1. alpha-gallium mononitride, H interstitial, charge -1, atom: Ga with 1 H at 1.82 Å and 4 N at 1.97 to 2.03 Å, 1.8 Å from the defect: r2SCAN meta-GGA Bader charge of Ga (ground state) 1.63 e, change in the Bader charge of Ga (from the perfect crystal) 0.02 e